DFT results

F-covered Cu(111) surface (atomic F adlayer), cell cross-section 0.9 nm^2 by rev-vdW-DF2 => surface work function at 15.5 adsorbates/nm² 8.75 eV, average net Bader charge on each adsorbate at 15.5 nm^-2 -0.60 e, surface work function at 17.7 adsorbates/nm² 9.17 eV, average net Bader charge on each adsorbate at 17.7 nm^-2 -0.59 e
bare Mo(110), full inhibitor layer of pinacolborane (bound by HBpin → BC6H12O2* + ½ H2), 1.54 nm² cell, 2.6 molecules per nm² by r2SCAN+rVV10 (remark: this form may be reached only by further steps) => work function 2.55 eV
NiSi [Pnma], freestanding nanowire (growth direction [100], diameter 1.09 nm), 40-atom Ni20Si20 repeat unit by r²SCAN (remark: this method missed its lab check on elements' work functions; partly reconstructed from the ideal cut) => work function 4.74 eV
an adlayer of atomic I on Si-terminated ZrSi2(021) (axes c < a < b), 0.92 nm² cell by rev-vdW-DF2 => surface work function at 4.4 adsorbates/nm² 4.50 eV, average net Bader charge on each adsorbate at 4.4 nm^-2 -0.42 e, surface work function at 5.5 adsorbates/nm² 4.55 eV, average net Bader charge on each adsorbate at 5.5 nm^-2 -0.41 e, surface work function at 6.6 adsorbates/nm² 4.66 eV, average net Bader charge on each adsorbate at 6.6 nm^-2 -0.39 e
Zn on free-standing graphene with an N_4 divacancy (N substituting rim carbons), adsorption site, 70-atom periodic sheet by r2SCAN+rVV10 => work function on the side with the atom 4.15 eV
pseudomorphic Ag on Rh(110), 1 monolayer by r2SCAN+rVV10 (remark: the slab's magnetism may be an artefact) => work function 4.46 eV, shortest interfacial bond length to substrate Rh 2.80 angstrom, net atomic charge from Bader analysis, per first-layer atom 0.03 e, magnitude of the Hirshfeld spin moment per top-layer atom 0.00 μB, surface-layer d-band centre with respect to the Fermi level -3.98 eV
AlRu [Pm-3m], substrate-free layer, 0.84 nm thick, parallel to the (110) plane, 4 monolayers by PBEsol on rescaled r2SCAN geometries (remark: this method missed its lab check on elements' work functions) => work function 4.79 eV
Ni(111) surface with an ethylcyclopentadienyl adlayer, cell cross-section 1.32 nm^2 by rev-vdW-DF2 => surface work function at 3.0 adsorbates/nm² 3.46 eV, average net Bader charge on each adsorbate at 3.0 nm^-2 -0.45 e